Crystal  Symmetry  Case  Method  Result
(10-10) GaCoZr surface  P-62m  7.9 Å thick film  PBEsol  work function 4.11 eV
Zn2MgTe3  Cmc21  -  HSE06  formation energy -0.75 eV/atom
(110) ZnRh2Ge surface  Fm-3m  4.2 Å thick film  HSE12s  density of states within about 0.2 eV of the Fermi level 0.426 states/eV per atom
Ba2CN2BrI  Cm  neutral C on the Br site, 28 atoms per supercell  r2SCAN  net spin moment of the cell 3 μB; largest spin moment on one atom 2.405 μB